Calculated properties

Calculations on the (111) surface plane of AlPt2RhFe2 (P2/m, No. 10) with r2SCAN yield a work function of 4.89 eV.